| compound | space group | system | theory | remark | result |
|---|---|---|---|---|---|
| an extra Ru atom in amorphous Sc2O3 | - | charge 0, mean over cells | DD-PBE0 on r²SCAN geometries | not checked against measurements; a learned potential made the glass | barrier to diffuse 10 Å from its lowest-energy site 2.35 eV |
| gaseous MoCp2Br | - | name: bromobis(cyclopentadienyl)molybdenum | binary-encounter-Bethe (BEB) theory on G0W0 levels//ωB97X-D3(BJ) | not checked against measurements | σ$_{ion}$ (total, electron impact, 50 eV) 34.9 Å²; σ$_{ion}$ (total, electron impact, 70 eV) 35.9 Å²; σ$_{ion}$ (total, electron impact, 100 eV) 34.3 Å²; σ$_{ion}$ (total, electron impact, 200 eV) 26.5 Å²; σ$_{ion}$ (total, electron impact, 500 eV) 15.3 Å²; σ$_{ion}$ (total, electron impact, 1000 eV) 9.20 Å² |
| Al on Ga's site with added H near the interface of amorphous SiO2 on β-Ga2O3(-201) | - | 2.5 Å into the β-Ga2O3 from interface 1 | hybrid DFT (HSE06) | one site in one model; its depth differs with its charge | net spin magnetic moment in charge state +3 0.00 μB |
| atomic O coadsorbed with acetylacetonate on Mo(321) (acac preadsorbed at 1.8 per nm²) | - | 1.67 nm² cell, acac: acetylacetonate | optB88-vdW//rev-vdW-DF2 | the same calculation in rev-vdW-DF2 missed its lab check on clean surfaces; the layer has a lower arrangement that the search missed; the clean surface's cell may differ in width | ΔE$_{ads}$ relative to the clean surface (positive = weaker adsorption) -0.12 eV |
| hydroxylated monoclinic ZrO2(001), with 7.5 bridging OH per nm², after adsorbing 1.9 HF per nm² | - | reaction HF(g) → HF(surface, split or whole), 1.07 nm² cell | RPBE//r²SCAN+rVV10 | not checked against measurements | coverage-averaged reaction energy, 0 → this coverage -0.85 eV; mean reaction energy between 0.9 nm⁻² and this coverage -0.85 eV |
| migration of the B atom deeper into Nb at its (110) surface | - | B areal density 1.6 nm⁻², from the energetically preferred site in the top 2.15 Å to that 2.15–4.3 Å below the surface | BEEF-vdW on rescaled rev-vdW-DF2 geometries | not checked against measurements | ZPE-uncorrected overall barrier 1.36 eV |
| zinc blende ZnS | - | iridium-on-zinc substitution | DFT (r2SCAN) | - | r$_{min}$(Ir–S), charge state q = -2 2.32 Å; off-center displacement of Ir (charge state -2) 0.53 Å |
| polar Pca2₁ phase of HfO$_2$ with 6.25 cat.% Ca and compensating vacancies on 3.12% of O sites | - | (001) thin film, +2% epitaxial strain, one Hf$_{30}$Ca$_2$O$_{62}$ SQS supercell, lowest unconstrained path found for ferroelectric switching of 32 f.u. | HSE06 on r²SCAN+rVV10 geometries | not checked against measurements; the path passes a structure below both polar states; its saddle is one of uniform reversal | barrier height for polarization switching 29.3 meV per formula unit |
| amorphous In-Ga-Zn oxide (In:Ga:Zn = 2:1:3) | - | In atom (bonded to 6 O; 2.65 Å from the defect) at interstitial H (charge +1; as a hydroxyl; nearest metals Zn at 2.3 Å, Ga at 2.5 Å, Ga at 2.6 Å, In at 2.6 Å and In at 2.9 Å) | DFT (r2SCAN) | such values missed their lab check, which had only other elements; a learned potential made the glass | quadrupole coupling constant C_Q of ¹¹⁵In 213 MHz; asymmetry parameter η of the electric field gradient tensor 0.23 |
| bare cubic TaN(100), distorted | - | C atom (bonded to H, C and S, and to Ta of the surface; one of 2 alike) of intact adsorbed thiophene, coverage 0.65 per nm² | r²SCAN ΔSCF on r²SCAN+rVV10 geometries | not checked against measurements; the thin slab distorts; the surface is metastable, as it has a lower form; the slab is probably too thin, so it may be 0.4 eV off | core-level C 1s binding-energy shift (relative to C bonded to H, C and S in gaseous thiophene, after adding the adsorbate-free surface's work function) -2.79 eV; initial-state part of the C 1s shift (relative to C bonded to H, C and S in gaseous thiophene, after adding the adsorbate-free surface's work function) -0.27 eV; final-state (screening) part of the C 1s shift (relative to C bonded to H, C and S in gaseous thiophene, after adding the adsorbate-free surface's work function) -2.52 eV |
| ZnO (space group P63mc) with 2.08% Ge occupancy of the Zn sites (8.8×10²⁰ Ge atoms per cm³) | - | periodic array of neutral dopants, at the undoped r2SCAN lattice, a competing form, site symmetry m | DFT (r2SCAN) | not checked against measurements | E$_{rel}$ vs. the preferred configuration of 3m site symmetry 0.44 eV; average distance from Ge to its nearest neighbors 2.099 Å; smallest interatomic separation between Ge and its nearest neighbors (NN) 1.934 Å; longest Ge nearest-neighbor bond length 2.579 Å; shift of Ge away from its nominal lattice site 0.13 Å |
| wurtzite-structure GaN containing 8.33 at.% zinc and 8.33 at.% germanium relative to total cations | - | cell relaxed to zero stress, single Ga$_{40}$Zn$_4$Ge$_4$N$_{48}$ SQS, lowest-energy polarization inversion path found with no imposed uniformity, 48 f.u. | r²SCAN+rVV10 | - | transition-state volume per cation 23.22 Å3; c/a (TS) 1.647; calculated E$_{gap}$ (at the transition state) 1.7 eV |
| wurtzite AlN | P63mc | Ga on Al's site next to S on N's site, charge 0, spin 1/2, about Cs symmetry, nucleus: N with 3 Al at 1.85 to 1.89 Å and 1 Ga at 1.96 Å, 1.96 Å from the atom with the most spin, mean of 2 alike | hybrid DFT (HSE06) | - | net p-electron spin within the atom's projector augmented-wave sphere 0.051 electrons |
| Ru(acac)3(ads) → Ru(acac)2(ads) + acac(ads) on NH-precovered Ru(0001) (5.7 NH/nm²) | - | 1.59 nm² cell, acac: acetylacetonate | harmonic transition-state theory on r²SCAN+rVV10//rev-vdW-DF2 | the same calculation in rev-vdW-DF2 missed its lab check on clean surfaces' barriers; the barrier may be far too high, as the path may not begin at the reactant's lowest pose; any barrier to entering the layer is left out; DFT didn't follow the whole path; may be too fast, as any rise to the separated fragments isn't counted | log10 of the reactive uptake coefficient at 300 °C, excluding site blocking by the layer 0.0 |
| monoclinic HfO$_2$ | - | titanium-on-hafnium substitution complexed with lithium in an interstitial position, net spin moment: 1 μB for charge +2, 0 μB for charge +1 | DFT (r2SCAN) | the same atoms are lower as another defect; one charge would lose its carrier to a band; such energies were too low in their lab check | vertical emission energy for radiative electron capture at charge state +2 3.95 eV |
| Pca2₁ HfO$_2$ with Y on 6.25% and Ta on 6.25% of the cation sites | - | (001)-oriented film at 0% epitaxial strain, biaxial, one Hf$_{28}$Y$_2$Ta$_2$O$_{64}$ special quasirandom structure, uniform switching through the t-phase | r²SCAN+rVV10 | this method missed its lab check; real films switch at far lower fields | homogeneous-switching coercive field from the path's steepest slope, forward 16.0 MV/cm; homogeneous-switching coercive field from the path's steepest slope, backward 16.6 MV/cm |
| ZrSi$_2$ | Cmcm | osmium-on-silicon substitution, lowest of the nonequivalent sites, elemental-reference or zero-vacancy-energy bounds for the rich limits, equilibrium with other compounds disregarded | RPBE on r²SCAN geometries | not checked against measurements | heat of solution of bulk osmium at the Zr-rich limit 0.39 eV; heat of solution of bulk osmium at the Si-rich limit 1.22 eV |
| second transition state in the aqueous cleavage of the W-N bond of WO2(OH)-NHWO2OH (a cluster model of the oxidised surface of a nitride of W) by HF with H3O⁺ | - | 3 further explicit waters, etchant at 1 mol/L, its parts already together, a path on which the metal first binds the new group; at this point: W-N breaks | ωB97M-V/SMD//B3LYP-D4 | - | Wiberg bond index of the W–N bond to the leaving group 0.07; IAO-derived charge of the tungsten center 2.11 e; intrinsic atomic orbital (IAO) charge of the departing nitrogen -0.88 e |
| Hf$_{0.5}$Zr$_{0.5}$O$_2$ in the orthorhombic Pbcn structure with 6.25% Y and 6.25% Ta substitution on the cation sublattice | - | -2% biaxial strain relative to the polar phase's (001) plane, lowest-energy orientation for this phase, one Hf$_{14}$Zr$_{14}$Y$_2$Ta$_2$O$_{64}$ SQS cell | r²SCAN+rVV10 | not checked against measurements | relative energy (polar Pca2_1 film = 0) 44.6 meV per formula unit |
| β-Si$_3$N$_4$(0001) with 6.0 × 10^14 cm⁻² NH$_2$ and 6.0 × 10^14 cm⁻² NH | - | etch step (*N)2(*NH)SiF + HF(g) + H2O(g) → (*N)2SiF2···*NH2 + H2O(g) (HF adding across the Si-N back bond (to *NH), with H2O as the proton's relay), 1.50 nm² supercell | RPBE//r²SCAN+rVV10 | r2SCAN+rVV10 missed its lab check on barriers; a lower path may exist | E$_a$ from the adsorbed state 1.49 eV; transition-state energy relative to the separated reactants 0.89 eV; E$_a$,reverse relative to an intermediate 0.94 eV; max_(i<j) (E$_j$ − E$_i$) along the reaction path, including desorption 1.49 eV |
| amorphous In-Ga oxide (In:Ga = 2:1) | - | O atom (bonded to 4 In; 3.52 Å from the defect) at an O vacancy (charge 0; the missing O was bonded to 2 In and 1 Ga; nearest metals In at 1.6 Å, Ga at 1.7 Å, In at 2.6 Å, In at 3.3 Å and In at 3.6 Å) | DFT (r2SCAN) | not checked against measurements; a learned potential made the glass; with the core hole its sign may differ | initial-state chemical shift of the O 1s binding energy from its mean in the defect-free film -0.43 eV; initial-state contribution to the O 1s binding energy shift, referenced to the same atom with no defect present -0.02 eV |
| loss of a C atom from CC(O)CC(O)O* to the Ir(100) surface, leaving OC(O)CCO* + C* | - | - | r²SCAN+rVV10//rev-vdW-DF2 | the same calculation in rev-vdW-DF2 missed its lab check | activation energy from the adsorbed reactant 0.96 eV |
| the aqueous cleavage of the Sn-O bond of Sn(CH3)(OH)2-OSn(OH)2CH3 (a cluster model of a tin-oxo resist) by HBr | - | 3 further explicit waters, etchant at 1 mol/L, its parts already together, a path on which the metal first binds the new group | r²SCAN-D4/SMD//B3LYP-D4 | this method missed its lab check; the metal has fewer neighbors than in many solids, so may react far more easily than its film; the metal may hold too few waters; ωB97M-V's barriers on metals are below measured ones; forms with a further bridge, which can be much lower, were left out | Gibbs energy of activation at 25 °C taken as the largest increase from the reactants or any preceding minimum 21.2 kJ/mol; log10 of the Eyring rate constant per bond (s⁻¹) at 25 °C and 1 M preassociated etchant 9.1 |
| a-InGaZnO (In:Ga:Zn = 2:1:2) | - | O atom (bonded to 3 In and 1 Ga; 3.28 Å from the defect) at an O vacancy holding one H (charge +1; as H on metal; the missing O was bonded to 3 In and 1 Zn; nearest metals In at 1.8 Å, Zn at 2.0 Å, In at 2.2 Å, Ga at 3.5 Å and Zn at 3.7 Å) | DFT (r2SCAN) | not checked against measurements; a learned potential made the glass; includes a lasting rearrangement of the glass; without the cell's charged background, about 0.2 eV higher per unit of positive charge; with the core hole its sign may differ | initial-state chemical shift of the O 1s binding energy from its mean in the defect-free film 0.35 eV; initial-state contribution to the O 1s binding energy shift, referenced to the same atom with no defect present 0.21 eV |